r2SCAN meta-GGA gives Zr6N in R-3 a lowest plasma frequency of any direction of 2.12 eV, a highest plasma frequency of any direction of 2.73 eV, a root-mean-square Fermi velocity of 2.37 10⁵ m/s, a resistivity times mean free path of 22.7 10⁻¹⁶ Ω m², a resistivity times mean free path, along the best axis of 17.8 10⁻¹⁶ Ω m² and a resistivity times mean free path, along the worst axis of 26.4 10⁻¹⁶ Ω m². r2SCAN+rVV10 gives K2Ga6Se7 in P-6, #174 a net magnetic moment of 0.00 μB per atom. r2SCAN meta-GGA predicts that PbCN2 in Pnma has an electronic permittivity of 5.53, a lowest optical vibration at Γ of 10 cm⁻¹, a highest vibration at Γ, with the longitudinal shift of 2165 cm⁻¹ and a mean frequency of the polar vibrations of 74 cm⁻¹. r2SCAN+rVV10 predicts that In4N2S3 in C2/m, #12 has a formation energy of -0.36 eV per atom.